First-principles data

Crystal; Space group; Case; Functional; Log10 of the free holes per cm³ at 700 K; Fermi level at 700 K, above the valence-band top [eV]
NiAs-type BaO; P63/mmc; put: acceptor, on: cation, density: 19, kelvin: 700, level: hse06-edges; py-sc-fermi, on r2SCAN's energies with HSE06's band edges; 17.3; 0.46